DFT results

Task: estimate the HSE06+D3 result for Y12In11SbS36 (#6).
Answer: calculated band gap 2.07 eV

Q: What does r²SCAN give for SmIr3P (#107)?
A: The mass density is 14.92 g/cm3, the E_compound − E_competing phases is -29 meV/atom and the D(EF) is 0.52 per eV per atom.

Q: What does HSE06, as a correction to r²SCAN+rVV10 give for the (100) surface of Nd2S3 (Pnma) (remark: 4f levels left out)?
A: The ionization potential from the HSE06 hybrid functional is 6.54 eV and the depth of the HSE06 conduction band minimum below the vacuum level is 5.15 eV.

Q: What does B3LYP give for Zn8In7AlP8S8 (#160)?
A: The E_f is -0.69 eV/atom.

Task: estimate the r²SCAN result for spinel CdV2O4.
Answer: calculated band gap 0.52 eV

Q: What does r²SCAN0 give for CuMg15Si8O32 (#12) (remark: the magnetic order is undecided)?
A: The maximum local magnetic moment is 0.81 μ_B and the net magnetization is 0.02 T.

Q: What does r²SCAN give for Sr3Ag2 (#148)?
A: The bulk modulus B0 is 23 GPa.

Task: estimate the r²SCAN result for neutral V_{Cu} in Cu2ZnSiTe2Se2 (#5).
Answer: ΔM_tot per vacancy 0.00 μ_B

Task: estimate the r²SCAN result for HfZrOs2 (#225).
Answer: atomic volume 17.3 Å^3/atom

Q: What does G0W0 with spin-orbit coupling give for Sr3B2N4 (Pm-3m)?
A: The calculated band gap is 3.73 eV.

Q: What does r²SCAN give for a (131)-oriented surface of Mn2B3 (#63) (no spin)?
A: The surface energy per unit area is 1.37 J/m^2.

Task: estimate the HSE06 result for CsAlTe3 (#14).
Answer: calculated band gap 2.12 eV